Within r2SCAN, Al on Hf's site next to La on Hf's site in monoclinic HfO2 (space group P21/c) (charge -2, atom: O with 1 Al at 1.83 Å, 1 Hf at 2.06 Å and 1 La at 2.30 Å, 1.8 Å from the defect) is found to have a ground-state q_Bader(O) of -1.43 e and a Bader charge difference Δq of O (defective minus pristine crystal) of -0.14 e.
A surface O atom (bonded to O and 4 La; 2.3 Å below the adsorbate-free surface's top heavy atom) beside reacted XeF2 (split into Xe (on La) and 2 × F (on La)) on hexagonal La2O3 with a bare (0001) surface (at a coverage of 0.83/nm²) was studied in r2SCAN on r2SCAN+rVV10 geometries (remark: other products may be lower), where its Bader atomic charge q(O) in the electronic ground state equals -0.75 e.
Within r2SCAN, the (Nb(Zr) + C(O)) complex in monoclinic ZrO2 (q = +3, 3-fold coordinated O site, host O–Zr bond lengths 2.05–2.16 Å) is found to have a q_Bader(O) averaged over 2 atoms 3.3 Å from the defect center of -1.33 e, a Bader charge on a single Zr atom at 3.3 Å from the defect centre of 2.65 e, a q_Bader(O) averaged over 2 atoms 3.4 Å from the defect center of -1.31 e, a Bader charge on a single O atom at 3.5 Å from the defect centre of -1.36 e and a Bader charge on a single Zr atom at 3.5 Å from the defect centre of 2.69 e.
Within r2SCAN, the (Y(Hf) + Sc(Hf)) complex in ordered Hf0.5Zr0.5O2 (space group Pc, No. 7) (polar orthorhombic phase, Hf and Zr in alternate (001) planes, charge 0, atom: O with 2 Zr at 2.07 to 2.20 Å, 1 Sc at 2.09 Å and 1 Y at 2.30 Å, 2.1 Å from the defect) is found to have a ground-state q_Bader(O) of -1.35 e and a Bader charge difference Δq of O (defective minus pristine crystal) of -0.01 e.
An O atom (in F4HO2W; bonded to H and O; donating an H bond to O) of the adsorbed product of the step O-WF5* + H2O2 → O-WF4(OOH)* + HF (earlier: WF6 binds at O-H and loses F as HF) on hydroxylated α-cristobalite SiO2(101) (single silanols, 4.9 OH/nm²) (at a coverage of 0.61/nm²) was studied in r2SCAN on r2SCAN+rVV10 geometries (remark: the product may have lower forms; less sure, as electrons probably drifted into a level that the hole pulls down), where its Bader charge on O in the core-hole state, including the charge of the hole equals -0.34 e and its number of electrons gained by the adsorbate on core-hole formation from Bader analysis, which overestimates the charge transfer equals 0.21.